{"formula": "Zr₄GeC₂Sb", "sg": "P6̄m2", "xc": "r2SCAN", "interband ε2 (3 eV)": 13, "interband ε2 (5 eV)": 9.0}
{"formula": "NbTe2", "sg": "R-3m", "xc": "r2SCAN+rVV10", "mean Bader charge (Nb) [e]": 1.21, "mean Bader charge (Te) [e]": -0.60}